MgPdCuO4 (space group Imma) / vdW-DF (remark: doubtful: the run may have ended in a false, metastable or unconverged electronic or spin state) / largest spin moment on one atom 0.001 μB